First-principles data

* LiV4OF15 (Amm2): derived from the RPA on the spins' coupling (on r²SCAN+U's orbitals) RPA energy of the ferromagnetic state relative to the most stable antiparallel order 48 meV per magnetic atom
* AgMo3O6(PO4)2 (P21/m): derived from the RPA on the spins' coupling (on r²SCAN+U's orbitals) (remark: too small to rank the orders) RPA energy of the ferromagnetic state relative to the most stable antiparallel order 1 meV per magnetic atom
* strontium manganese trioxide (SrMnO3) (P63/mmc): derived from the RPA on the spins' coupling (on r²SCAN+U's orbitals) RPA energy of the ferromagnetic state relative to the most stable antiparallel order 121 meV per magnetic atom